First-principles data

AM05+U predicts that Sn substituting for Bi in NaMnBi (P4/nmm) (1 in 8) (remark: doubtful) has a net spin magnetisation per cell of 0.081 Bohr magnetons and a highest spin magnetic moment among all atomic sites of 4.337 Bohr magnetons.
PBEsol gives Mg-site Cr in magnesium monoxide (1 in 27) a net spin magnetisation per cell of 4 Bohr magnetons and a highest spin magnetic moment among all atomic sites of 3.207 Bohr magnetons.